Q: What does rVV10 give for GeSb2Se4 [R-3m]?
A: The elastic constant C44 is 27.39 GPa and the Poisson's ratio (Hill average) is 0.243.

Q: What does PET-OMat-S (machine-learned potential) give for Zr3NbAl2C2 [P3m1]?
A: The elastic constant C44 is 91.33 GPa, the Poisson's ratio (Hill average) is 0.218, the longitudinal speed of sound in a polycrystal is 6.705 km/s, the transverse speed of sound in a polycrystal is 4.026 km/s and the elastic Debye temperature is 518.9 K.

Task: estimate the SevenNet-l3i5+D3(BJ) (machine-learned potential) result for Rb2NaTiOF5 [I4mm].
Answer: elastic constant C44 25.62 GPa, highest zone-centre vibration of the computed cell 870.5 cm⁻¹, Poisson's ratio (Hill average) 0.267, longitudinal speed of sound in a polycrystal 4.474 km/s, transverse speed of sound in a polycrystal 2.524 km/s and elastic Debye temperature 334.8 K

Task: estimate the MACE-MPA-0 (machine-learned potential) result for Mg3PtPd2 [P4/mmm] (remark: doubtful: it relaxed to a cell whose proportions differ from the given one's by over 8%).
Answer: elastic constant C44 61.92 GPa, Poisson's ratio (Hill average) 0.359, longitudinal speed of sound in a polycrystal 4.029 km/s, transverse speed of sound in a polycrystal 1.891 km/s and elastic Debye temperature 251.6 K

Q: What does PET-OMat-S (machine-learned potential) give for CoPdNi4 [P3m1]?
A: The elastic constant C44 is 72.31 GPa, the Poisson's ratio (Hill average) is 0.307, the longitudinal speed of sound in a polycrystal is 5.714 km/s, the transverse speed of sound in a polycrystal is 3.014 km/s and the elastic Debye temperature is 442.2 K.

Q: What does PBEsol give for Rb6OTe2 [Fm-3m]?
A: The elastic constant C44 is 8.44 GPa, the Poisson's ratio (Hill average) is 0.226, the longitudinal speed of sound in a polycrystal is 2.491 km/s, the transverse speed of sound in a polycrystal is 1.482 km/s and the elastic Debye temperature is 147.2 K.

Task: estimate the SevenNet-l3i5 (machine-learned potential) result for AgTlGeCl6 [P312].
Answer: elastic constant C44 4.91 GPa, Poisson's ratio (Hill average) 0.406, longitudinal speed of sound in a polycrystal 2.462 km/s, transverse speed of sound in a polycrystal 0.981 km/s and elastic Debye temperature 106.3 K

Q: What does PET-OMat-S (machine-learned potential) give for FeIrCu2 [P4mm] (remark: not the ground state)?
A: The elastic constant C44 is 124.6 GPa, the Poisson's ratio (Hill average) is 0.175, the longitudinal speed of sound in a polycrystal is 4.300 km/s, the transverse speed of sound in a polycrystal is 2.698 km/s and the elastic Debye temperature is 383.3 K.

Q: What does PET-OMat-S (machine-learned potential) give for Ba2ZnIn [P4/mmm]?
A: The elastic constant C44 is 15.53 GPa, the Poisson's ratio (Hill average) is 0.307, the longitudinal speed of sound in a polycrystal is 2.690 km/s, the transverse speed of sound in a polycrystal is 1.418 km/s and the elastic Debye temperature is 141.0 K.

Q: What does LDA give for LaNiSb [F-43m]?
A: The elastic constant C44 is 24.45 GPa, the Poisson's ratio (Hill average) is 0.310, the longitudinal speed of sound in a polycrystal is 4.399 km/s, the transverse speed of sound in a polycrystal is 2.309 km/s and the elastic Debye temperature is 272.3 K.

Q: What does PET-OMAD-S (machine-learned potential) give for ordered In0.8Al0.2As [I-4m2]?
A: The elastic constant C44 is 34.73 GPa, the Poisson's ratio (Hill average) is 0.296, the Vickers hardness (empirical estimate) is 3.915 GPa, the longitudinal speed of sound in a polycrystal is 4.119 km/s, the transverse speed of sound in a polycrystal is 2.217 km/s and the elastic Debye temperature is 245.3 K.

Q: What does MACE-MPA-0 (machine-learned potential) give for Be2Mg2STe3 [P-4m2]?
A: The elastic constant C44 is 7.95 GPa, the Poisson's ratio (Hill average) is 0.379, the longitudinal speed of sound in a polycrystal is 4.099 km/s, the transverse speed of sound in a polycrystal is 1.811 km/s and the elastic Debye temperature is 206.4 K.

Q: What does PET-OMat-S (machine-learned potential) give for Ti2ZrNi4Sb4 [I-42m]?
A: The elastic constant C44 is 51.11 GPa, the highest zone-centre vibration of the computed cell is 262.0 cm⁻¹, the Poisson's ratio (Hill average) is 0.285, the longitudinal speed of sound in a polycrystal is 4.974 km/s, the transverse speed of sound in a polycrystal is 2.726 km/s and the elastic Debye temperature is 337.7 K.

Q: What does MACE-MPA-0 (machine-learned potential) give for CdHg2BeTe4 [I-4]?
A: The elastic constant C44 is 22.03 GPa, the Poisson's ratio (Hill average) is 0.324, the longitudinal speed of sound in a polycrystal is 2.991 km/s, the transverse speed of sound in a polycrystal is 1.528 km/s and the elastic Debye temperature is 159.0 K.

Task: estimate the MACE-MPA-0 (machine-learned potential) result for Y4MgAg [P4/mmm].
Answer: elastic constant C44 31.76 GPa, Poisson's ratio (Hill average) 0.285, longitudinal speed of sound in a polycrystal 3.752 km/s, transverse speed of sound in a polycrystal 2.057 km/s and elastic Debye temperature 223.6 K

Task: estimate the PET-OMat-S+D3(BJ) (machine-learned potential) result for CaCdSe2 [R-3m].
Answer: elastic constant C44 27.22 GPa, Poisson's ratio (Hill average) 0.295, longitudinal speed of sound in a polycrystal 4.183 km/s, transverse speed of sound in a polycrystal 2.255 km/s and elastic Debye temperature 259.6 K

Q: What does PET-OMAD-S (machine-learned potential) give for Hf2PdPt3 [P4mm]?
A: The elastic constant C44 is 68.30 GPa and the Poisson's ratio (Hill average) is 0.368.

Task: estimate the PET-OMat-S (machine-learned potential) result for Mg2CdZn2Se5 [R3m].
Answer: elastic constant C44 15.97 GPa, Poisson's ratio (Hill average) 0.325, longitudinal speed of sound in a polycrystal 4.092 km/s, transverse speed of sound in a polycrystal 2.085 km/s and elastic Debye temperature 234.3 K

Q: What does PET-OMat-S (machine-learned potential) give for BaMoF6 [R-3] (remark: doubtful)?
A: The elastic constant C44 is 32.19 GPa, the Poisson's ratio (Hill average) is 0.350, the longitudinal speed of sound in a polycrystal is 4.474 km/s, the transverse speed of sound in a polycrystal is 2.148 km/s and the elastic Debye temperature is 247.6 K.

Task: estimate the SevenNet-l3i5 (machine-learned potential) result for Mg2Pt3Si [R-3m].
Answer: elastic constant C44 35.84 GPa, Poisson's ratio (Hill average) 0.356, longitudinal speed of sound in a polycrystal 4.378 km/s, transverse speed of sound in a polycrystal 2.071 km/s and elastic Debye temperature 273.0 K

Task: estimate the MACE-MPA-0 (machine-learned potential) result for ordered AuIn0.5Ga0.5Te2 [I-42m].
Answer: elastic constant C44 15.62 GPa, Poisson's ratio (Hill average) 0.377, longitudinal speed of sound in a polycrystal 2.906 km/s, transverse speed of sound in a polycrystal 1.292 km/s and elastic Debye temperature 135.6 K

Task: estimate the PET-OMat-S (machine-learned potential) result for BiInS2 [R3m].
Answer: elastic constant C44 6.42 GPa, Poisson's ratio (Hill average) 0.308, longitudinal speed of sound in a polycrystal 2.556 km/s, transverse speed of sound in a polycrystal 1.347 km/s and elastic Debye temperature 148.2 K

Task: estimate the PBEsol result for CoGaSn [F-43m].
Answer: elastic constant C44 44.76 GPa, Poisson's ratio (Hill average) 0.334, longitudinal speed of sound in a polycrystal 4.705 km/s, transverse speed of sound in a polycrystal 2.348 km/s and elastic Debye temperature 306.7 K

Q: What does PET-OMAD-S (machine-learned potential) give for ScAgS2 [P-3m1]?
A: The elastic constant C44 is 20.35 GPa, the Poisson's ratio (Hill average) is 0.342, the longitudinal speed of sound in a polycrystal is 4.976 km/s, the transverse speed of sound in a polycrystal is 2.439 km/s and the elastic Debye temperature is 309.1 K.

Task: estimate the SevenNet-0 (machine-learned potential) result for BeHg3Te4 [P3m1].
Answer: elastic constant C44 7.78 GPa, Poisson's ratio (Hill average) 0.388, longitudinal speed of sound in a polycrystal 2.689 km/s, transverse speed of sound in a polycrystal 1.151 km/s and elastic Debye temperature 121.1 K

Q: What does SevenNet-l3i5 (machine-learned potential) give for RuRh2Pt [I-4m2]?
A: The elastic constant C44 is 129.1 GPa, the Poisson's ratio (Hill average) is 0.353, the longitudinal speed of sound in a polycrystal is 5.345 km/s, the transverse speed of sound in a polycrystal is 2.549 km/s and the elastic Debye temperature is 349.5 K.

Q: What does PBEsol give for TaPd2 [I4/mmm]?
A: The elastic constant C44 is 92.95 GPa, the Drude plasma energy (mean over directions) is 4.222 eV, the Drude plasma energy (in the basal plane) is 4.260 eV, the Drude plasma energy (along c) is 4.146 eV, the resistivity times mean free path, ρλ (mean over directions) is 13.94 10⁻¹⁶ Ω m² and the resistivity times mean free path, ρλ (in the basal plane) is 13.95 10⁻¹⁶ Ω m².

Task: estimate the SevenNet-0 (machine-learned potential) result for CdMg6S7 [R3m].
Answer: elastic constant C44 18.45 GPa, Poisson's ratio (Hill average) 0.325, longitudinal speed of sound in a polycrystal 5.804 km/s, transverse speed of sound in a polycrystal 2.959 km/s and elastic Debye temperature 344.4 K

Q: What does PET-OMat-S (machine-learned potential) give for AgNaCu2Se2 [P-3m1]?
A: The elastic constant C44 is 8.38 GPa, the Poisson's ratio (Hill average) is 0.379, the longitudinal speed of sound in a polycrystal is 3.189 km/s, the transverse speed of sound in a polycrystal is 1.410 km/s and the elastic Debye temperature is 176.8 K.

Task: estimate the PET-OMAD-S (machine-learned potential) result for ordered Mg0.5Hg0.5SiP2 [I-4].
Answer: elastic constant C44 46.09 GPa, Poisson's ratio (Hill average) 0.310, longitudinal speed of sound in a polycrystal 5.562 km/s, transverse speed of sound in a polycrystal 2.919 km/s and elastic Debye temperature 353.6 K

Task: estimate the MACE-MPA-0 (machine-learned potential) result for LaCu2Ga [R-3m].
Answer: elastic constant C44 22.26 GPa, Poisson's ratio (Hill average) 0.303, longitudinal speed of sound in a polycrystal 3.847 km/s, transverse speed of sound in a polycrystal 2.046 km/s and elastic Debye temperature 251.1 K

Q: What does SevenNet-0 (machine-learned potential) give for LiInS2 [P-3m1]?
A: The elastic constant C44 is 7.08 GPa, the Poisson's ratio (Hill average) is 0.333, the longitudinal speed of sound in a polycrystal is 3.911 km/s, the transverse speed of sound in a polycrystal is 1.957 km/s and the elastic Debye temperature is 243.3 K.